Calculated properties

## Ti₆PdAu in Pm-3, Li replacing Pd, 1 out of 4
r2SCAN meta-GGA results
substitution energy E_sub: 2.8 eV